Computed values

According to DFT (r2SCAN), Sn-119 Mossbauer data on intermetallic BaMgAlSn2 (I-4m2, no. 119) has a Sn isomer shift relative to CaSnO3 or SnO2 of 2.10 mm/s, a Sn Mössbauer ΔEQ of 1.61 mm/s, a principal EFG component Vzz at the Sn site of -18.1 ×10²¹ V/m² and a (Vxx − Vyy)/Vzz at the Sn site of 0.68.